DFT results

formula & system & functional & remark & shortest bond length O-Hf [Å] & longest bond length O-Hf [Å] & bond length O-Zn (to the adsorbate) [Å] \\
\hline
($\bar{1}$11)-oriented monoclinic HfO$_{2}$ after surface hydroxylation (2.3 × 10¹⁴ terminal and 2.3 × 10¹⁴ bridging OH groups/cm²) & surface O atom (bonded to 2 Hf, and to Zn of the adsorbate; 0.7 Å below the adsorbate-free surface's top heavy atom) beside the adsorbed product of the step O-ZnEt* + H2O → O-Zn(OH)* + C2H6 (earlier: ZnEt2 binds at O-H and loses Et as C2H6), coverage 0.76 per nm² & r²SCAN+rVV10 & the product may have lower forms & 1.99 & 2.15 & 1.90 \\